Calculated properties

[transition-state theory on r2SCAN-D4//PBE0-D3(BJ) with Lindemann falloff] gas-phase reaction CH3N(CH3)CHO → HN(CH3)2 + CO (remark: the same calculation in ωB97M-V missed its lab check on main-group rates): log10 of the rate constant in s⁻¹ (300 °C, in 100 Pa of N2) = -15.7
[DFT (r2SCAN)] a-In–Ga–Zn–O with cation ratio In:Ga:Zn = 5:1:3, O atom (bonded to 4 In; 3.26 Å from the defect) at an O vacancy holding one H (charge +1; as H on metal; the missing O was bonded to 2 In, 1 Ga and 1 Zn; nearest metals Ga at 2.0 Å, In at 2.3 Å, In at 2.5 Å, Zn at 2.5 Å and In at 3.4 Å) (remark: such values missed their lab check; a learned potential made the glass; the sign means little, as η is near 1): quadrupole coupling C_Q of ¹⁷O = -1.74 MHz, field-gradient asymmetry η = 0.95
[DFT (r2SCAN)] Ga at the Σ5 (310)[001] symmetric tilt grain boundary in fcc Ag, substituting on the most compressed Ag site, one solute atom per 1.07 nm² (remark: this method missed its lab check): segregation energy from a substitutional site in bulk Ag (negative if bound) = 0.03 eV
[rev-vdW-DF2] α-cristobalite SiO2(101) with 4.9 NH2 per nm², band of the N-H stretch of weakly hydrogen-bonded NH bonded to two Si (one mode per cell) at the reacting site after the step N-H* + SiMe3(NMe2) → N-SiMe3* + HNMe2, 1.6 nm² cell (remark: one of several forms of this termination; the product may have lower forms): mean length of the stretching bonds = 1.032 Å
[DFT (r2SCAN)] a Si dangling bond (backed by three O) near the interface of SiO2 on Si(001) (model 3), 3.6 Å into the amorphous SiO2 from interface 2, total charge 0, reaction: Si-H + H′2 → Si-H′ + HH′ (remark: one path at one site in one model; the same calculation in HSE06 missed its lab check): energy of the initial state relative to the neutral passivated site alone and H2 in the gas = 0.28 eV, energy of the transition state relative to the neutral passivated site alone and H2 in the gas = 2.62 eV, energy of the final state relative to the neutral passivated site alone and H2 in the gas = -0.01 eV
[HSE06 ΔSCF] amorphous SiO2 on an amorphous InGaZnO4 substrate (structural model 2), Si atom (bonded to 4 O at 1.58 to 1.80 Å; 5.6 Å from the defect's centre; 4.5 Å into the amorphous SiO2 from the interface) at an O vacancy with added H (charge +3; 0.4 Å into the amorphous InGaZnO4 from the interface) in a stack (remark: atoms' shifts narrowly missed their lab check; one small model of the interface; includes a wider rearrangement of the stack; atoms move off their sites; the passivant doesn't stay bonded at the defect; the frozen core made Si's shifts 12% too large in test molecules): core-level Si 2p binding-energy shift (relative to the mean line inside the amorphous SiO2 without the defect) = 2.14 eV
[transition-state theory on HSE06-D3(BJ)//r2SCAN+rVV10] β-phase Si3N4(0001) covered by 6.0 OH and 6.0 NH per nm², (ethylcyclopentadienyl)(pyrrolyl)ruthenium adsorbed, 1.50 nm² surface unit cell, gas-phase pressure of 10 Pa (remark: not checked against measurements; the slab has a lower form): log10 of the equilibrium fractional coverage by the intact molecule, ignoring reactions (250 °C) = -4.4
[r2SCAN+rVV10] ferroelectric Pca2_1 Hf0.5Zr0.5O2(001) film sandwiched between W(110) electrodes under short-circuit conditions, thickness: 8 cation planes, alloy: ordered, electrodes: bcc W strained to the film, model: abrupt, single-domain, P reference: cubic fluorite, top interface: 100% Y on the outermost cation sites and 1/2 O removed per site, P direction: bottom to top (remark: the same calculation in HSE06 missed its lab check): electron barrier (interface that the polarization points away from) = 1.41 eV, electron barrier (interface that the polarization points toward) = 1.01 eV, hole barrier (interface that the polarization points away from) = 3.17 eV, hole barrier (interface that the polarization points toward) = 3.57 eV
[LDA on r2SCAN+rVV10 geometries] V_Al–O_N at the 180° (21-30) DW in w-AlN, IDB* with kinks 2.5 u.c. apart, migration step = shift of the existing kinks, q = -2, r1 = (0.333, 0.667, 0), r2 = (-0.333, 0.333, 0) (fractional, nonpolar parent cell), A_wall = 82 Å² per defect (remark: not checked against measurements): barrier for the same area of wall without the defect = 0.976 eV
[PBEsol on rescaled r2SCAN geometries] Rh [Fm-3m], free-standing 0.67 nm thick (110) film, 5 atomic layers, with 9.8 O atoms/nm² adsorbed in an ordered layer on the top face (remark: this method missed its lab check on elements' work functions): work function (mean of the top and bottom faces) = 4.83 eV
[r2SCAN with HSE06 band edges] hafnon (HfSiO4), Cl interstitial (Cl_i) (remark: a lower state may be missing; the guest may have taken a host atom's site; the host's gap may be too narrow; the carriers probably lie mostly on the host's atoms): transition level above valence band (-1/-3) = 5.89 eV, transition level below conduction band (-1/-3) = 1.36 eV
[DD-r2SCAN] monoclinic HfO2 [P2_1/c, #14], P dopant on an O site (PO), O site type: 3 × Hf at mean 2.08 Å, spin polarization 0 μB at q = +7 and 1 μB at q = +6 (remark: it has rearranged away from the named sites; one charge is never the lowest (negative U); an unsure charge correction; such values missed their lab check): emission width at 0 K (electron capture at charge +7) = 0.41 eV